Simulation summary

At the DFT (PBEsol) level, SnGe (space group R-3m) (at 0.5 GPa) shows a calculated band gap of 0.00 eV. At the hybrid DFT (HSE06) level, Zn₄GaAl (space group No. 47) shows a calculated band gap of 0.00 eV.